Calculations on Cu6AsSe2 (C2/c, no. 15) with DFT-r2SCAN yield a mean atomic volume of 16.0 Å^3/atom.
Calculations on Ti2Rh3Zn (P-3m1) with DFT-r2SCAN yield a mean atomic volume of 14.2 Å^3/atom.
Calculations on Rb5TlI6 (C2/m, no. 12) with r2SCAN+rVV10 yield a mean atomic volume of 47.5 Å^3/atom.
With DFT-r2SCAN, we obtain for Ag2CuBrCl3 (R-3m, no. 166) a mean atomic volume of 22.9 Å^3/atom.
With r2SCAN+rVV10, we obtain for RbTmSnCl6 (P312) a mean atomic volume of 32.8 Å^3/atom.
With DFT-r2SCAN, we obtain for Mn2PdPt9 (P4/mmm, no. 123) a mean atomic volume of 15.0 Å^3/atom.
Calculations on Y6SbP2Se3 (C2/m, no. 12) with DFT-r2SCAN yield a mean atomic volume of 24.7 Å^3/atom.
With DFT-r2SCAN, we obtain for Pt2B (Pnma, no. 62) a mean atomic volume of 13.4 Å^3/atom.
With r2SCAN+rVV10, we obtain for Rb3Sc3NpS8 (R-3m, no. 166) a mean atomic volume of 26.0 Å^3/atom.
Calculations on Fr2NaDyI6 (Fm-3m, no. 225) with r2SCAN+rVV10 yield a mean atomic volume of 44.6 Å^3/atom.
Calculations on Ba2PtSi3 (Pmm2, no. 25) with DFT-r2SCAN yield a mean atomic volume of 25.6 Å^3/atom.
Calculations on Cs3KSe2 (P-4m2, no. 115) with r2SCAN+rVV10 yield a mean atomic volume of 46.0 Å^3/atom.